| crystal | case | functional | remark | electronic part (gas phase) of the Gibbs activation barrier at 25 °C [kJ mol⁻¹] | solvation contribution to the Gibbs free energy of activation (implicit solvent, 25 °C) [kJ mol⁻¹] | ΔZPVE term in ΔG‡ (25 °C) [kJ mol⁻¹] | thermal enthalpy contribution to ΔG‡ at 25 °C [kJ mol⁻¹] | entropic contribution (−TΔS‡) to the Gibbs free energy of activation at 25 °C [kJ mol⁻¹] |
|---|---|---|---|---|---|---|---|---|
| oxidation of the Ge–Si bond in the SiGe cluster model Ge(SiH$_3$)(OH)$_2$-SiH$_3$ by H$_2$O$_2$ in aqueous solution | 1 further explicit water, etchant at 1 mol/L, multistep oxidation | ωB97M-V/SMD//B3LYP-D4 | this method missed its lab check; ωB97M-V's barriers for Ge and SiGe are far above those from measured etch rates | 10.7 | 26.6 | 9.1 | -3.8 | 56.4 |